Computed values

Crystal & Space group & Case & Theory & Work function [eV] \\
\hline
(311)-oriented cubic IrSn$_2$ surface & Fm$\bar{3}$m & 9.6-Å-thick slab & optB86b-vdW & 4.73 \\
(100)-oriented tetragonal La$_5$Se$_4$S surface & I4/mmm & 4.2-Å-thick slab & HSE & 2.39 \\
(110)-oriented tetragonal ZrPdAg surface & I4mm & 12.3-Å-thick slab & mBEEF & 4.27 \\
MgIn$_3$Sn$_2$ & - & (010) slab, ca. 14 Å thick, in the ordered crystal's own setting & DFT-LDA & 4.39 \\